Calculated properties

Formula, Space group, Case, Theory, Remark, Surface energy γ [J/m^2]
V5Co, Cmmm, "(010) surface, 6.1 Å film", vdW-DF3-opt2, doubtful: it includes the strain energy of another functional's geometry, 3.22
CsPtF6, R-3m, "(11-20) surface, 4.0 Å film", PBEsol, -, 0.08
Mn₅FeCo₄ (110), "P4/mmm, no. 123", 4.0 Å film, r2SCAN, -, 2.05
MgSc₃Ru₂ (110), "P4/mmm, no. 123", 9.1 Å film, HSE06, doubtful: it includes the strain energy of another functional's geometry, 1.76
BaMgS₂ (100), "Pmmn, no. 59", 12.5 Å film, r2SCAN+D4+SOC, doubtful: it includes the strain energy of another functional's geometry, 0.72
FePSe (001), "P2₁/c, no. 14", 5.3 Å film, r2SCAN, -, 0.77
YNbN₂ (010), "Pnma, no. 62", 8.1 Å film, r2SCAN, -, 2.12
SrRh₂Sn₂ (101), "I4/mmm, no. 139", 4.1 Å film, r2SCAN+SOC, -, 1.13